Simulation summary

Q: What does r2SCAN give for Ar at the Σ3 (112)[1-10] symmetric tilt grain boundary in bcc Mo (one solute atom per 0.73 nm²) (remark: not checked against measurements)?
A: The solute energy at the most stable free-surface site on either side of the fracture, relative to substitutional solution in bulk Mo (negative = segregates) is -8.57 eV.